| compound | space group | theory | bulk modulus [GPa] |
|---|---|---|---|
| Zn2CdSSe2 | #119 | DFT-PBE | 56 |
| PbPd3 | #221 | DFT (LDA) | 178 |